Calculated properties

tetragonal Sn3GeSe4 in I4/mmm
functional: DFT (PBEsol)
theoretical band gap: 0.0 eV

rhombohedral Al3PtRu4Ti2 in R3m, -3% [0001] uniaxial strain
functional: DFT (PBEsol)
density of states within about 0.2 eV of the Fermi level: 0.328 states/eV per atom

cubic PtCo in Pm-3m
functional: DFT-LDA
net magnetic moment: 1.0 μB per atom
measured: PtCo (tetragonal, P4/mmm): saturation moment per atom = 1.18 μB (low temperature)

MnAlF5 in Cmcm, no spin
functional: DFT-LDA
remark: doubtful: it includes the strain energy of another functional's geometry
energy relative to the ferromagnetic start: 3321 meV per Mn atom

hexagonal GaBNAs in P-6m2, lattice parameters set to AlBNAs values
functional: PBE+D3(BJ)
remark: without LO-TO splitting
highest zone-center phonon frequency: 951 cm⁻¹

cubic Ga2Ca in Fd-3m
functional: DFT (PBEsol)
volume: 20 Å³ per atom

tetragonal NbBa2ScO6 in P4/mmm, -0.8% equibiaxial strain in (001)
functional: DFT-LDA
energy relative to the unstrained cell: 2.363 meV/atom
mean in-plane stress, positive in tension: -3.260 GPa

orthorhombic ZrHfN2 in Fdd2
functional: PET-OMat-S (machine-learned potential)
transverse speed of sound in a polycrystal: 3.698 km/s
elastic Debye temperature: 534.9 K